First-principles data

| Formula | System | Theory | Remark | Band centre of the majority-spin Nb d states in the conduction band above the VBM [eV] | Bottom of the majority-spin Nb d level in the conduction band, above the valence band edge [eV] | Upper band edge of the majority-channel Nb d states in the conduction band relative to the VBM [eV] | Occupancy of the Nb d level in the conduction band, majority spin [%] | Localisation on the Nb atom of the majority-spin Nb d band in the conduction band [%] |
|---|---|---|---|---|---|---|---|---|
| MgZnO$_{2}$:Nb (space group Pmc2₁) with Nb substituting 12.5% of Zn, [Nb_Zn] = 2.6×10²¹ cm⁻³ | ordered alloy host, neutral periodic dopants, undoped r2SCAN lattice kept, Wyckoff site symmetry m, no SOC | r2SCAN | not checked against measurements; the host is distorted throughout the cell; another form is close in energy, and other methods may prefer it | 4.92 | 4.08 | 5.49 | 0.0 | 61 |